1. atomic chlorine on Ru(0001) precovered with a monolayer of H at fcc hollow sites, coverage of 0.99 × 10¹⁴ cm⁻²: r²SCAN+rVV10 adsorbate net charge from Bader analysis -0.45 e, adsorption-induced work function change -0.01 eV, absolute Hirshfeld spin moment of the adsorbate 0.00 μ_B
2. H₂ on α-cristobalite SiO₂(101) with 4.9 Si-CH₃/nm², 0.61 intact molecules per nm²: r²SCAN+rVV10 adsorbate net charge from Bader analysis 0.00 e, shift in the local vacuum level above the surface upon adsorption 0.01 eV
3. CO2 adsorbed on Mo(110), with half a layer of O in threefold hollows (2×1), coverage 0.89 per nm², intact: r²SCAN+rVV10 adsorbate net charge from Bader analysis -1.16 e, adsorption-induced work function change 0.45 eV
4. HfCl₄(ads) on bare β-phase Si₃N₄(0001), 0.67 intact molecules per nm²: r²SCAN+rVV10 (remark: partly dissociated, with a bond stretched by over 18%; the surface is metastable, as it has a lower form) adsorbate net charge from Bader analysis -0.41 e, shift in the local vacuum level above the surface upon adsorption 0.17 eV
5. Ni(CH₃NC(CH₃)NCH₂) on the Al/Ni-terminated NiAl(110) surface: rev-vdW-DF2 q_ads (Bader) -1.18 e, ΔΦ (after minus before adsorption) at one adsorbate per 0.94 nm² -1.24 eV, upper end of the adsorbate's harmonic vibrational spectrum 3058 cm-1
6. Ti(CH3CH(CH3)O)2 adsorbed on N/Ti-terminated TiN(100): rev-vdW-DF2 q_ads (Bader) -0.10 e, ΔΦ (after minus before adsorption) at one adsorbate per 1.07 nm² -0.45 eV, upper end of the adsorbate's harmonic vibrational spectrum 3013 cm-1
7. hexafluoroacetylacetone (enol) adsorbed on bare Co(0001), 0.68 intact molecules per nm²: r²SCAN+rVV10 adsorbate net charge from Bader analysis -1.22 e, adsorption-induced work function change -0.07 eV, absolute Hirshfeld spin moment of the adsorbate 0.12 μ_B
8. ZnEt2 adsorbed on amorphous HfO2 with 6.7 F per nm², coverage 0.84 per nm², intact: r²SCAN+rVV10 (remark: one small patch, and a learned potential made the glass; the surface is metastable, as it has a lower form; a bond of the surface opens) adsorbate net charge from Bader analysis 0.11 e, shift in the local vacuum level above the surface upon adsorption -0.25 eV
9. Si(100)-(2×1) with one F on each dimer atom and adsorbed AsH₃, 0.85 intact molecules per nm²: r²SCAN+rVV10 adsorbate net charge from Bader analysis 0.07 e, shift in the local vacuum level above the surface upon adsorption -0.20 eV
10. Sn(OtBu)4 adsorbed on hydroxylated α-Al2O3(0001), with 15.3 bridging OH per nm², 0.73 intact molecules per nm²: r²SCAN+rVV10 adsorbate net charge from Bader analysis 0.01 e, shift in the local vacuum level above the surface upon adsorption -0.01 eV
11. CH₃CC on Si/Ti-terminated Ti₅Si₃(0001): rev-vdW-DF2 (remark: the program warned about an electronic state) q_ads (Bader) -1.88 e, ΔΦ (after minus before adsorption) at one adsorbate per 1.44 nm² -0.08 eV, upper end of the adsorbate's harmonic vibrational spectrum 2995 cm-1
12. SiCl₄ on GaN(0001) with Cl:top-Ga = 3:4, 0.95 intact molecules per nm²: r²SCAN+rVV10 (remark: the slab has an unscreened polarization field; a bond of the surface opens) adsorbate net charge from Bader analysis 0.00 e, shift in the local vacuum level above the surface upon adsorption -0.02 eV